Calculated properties

| crystal | system | theory | remark | segregation energy from the film's middle (negative if favorable) [eV per Al] |
|---|---|---|---|---|
| 7-cation-layer free-standing (0001) slab of hexagonal wurtzite GaN (P63mc) | 2×2 surface cell, positive face with 3 OH⁻ added, negative face with 3 H⁺ added, 1 Al replacing Ga per 35 Å² cell, located in the negative face's outermost cation layer | LDA on r²SCAN+rVV10 geometries | the same calculation in r2SCAN+rVV10 missed its lab check | -0.001 |
| a free-standing (110) film of 6 cation layers cut from rutile (P42/mnm) TiO2 | 2×1 cell, bare, doped with 1 Al for Ti and 1 F for O per 38 Å² cell, dopants in the outermost cation layer | PBEsol on r²SCAN+rVV10 geometries | the same calculation in r2SCAN+rVV10 missed its lab check | -0.113 |
| M-phase (P21/c) ZrO$_{2}$ ($\bar{1}$11) film with 6 layers of metal ions and vacuum on both sides | each face with 2 H$_{2}$O taken up, 2 Al-for-Zr substitution plus 1 O vacancy per 44 Å² cell, subsurface dopants in the second cation layer | r²SCAN on r²SCAN+rVV10 geometries | the same calculation in r2SCAN+rVV10 missed its lab check | -0.373 |